Computed values

Calculations on Cr1 P1 Se3 (C2/m) with HSE06 yield a theoretical band gap of 0.48 eV. With r²SCAN+rVV10, we obtain for Bi4 O11 Ta2 (P-1) a theoretical band gap of 3.23 eV. With r²SCAN+rVV10, we obtain for InTe3 (Cmcm) a theoretical band gap of 0.00 eV. With r²SCAN, we obtain for scheelite-type AgReO₄ a theoretical band gap of 2.44 eV.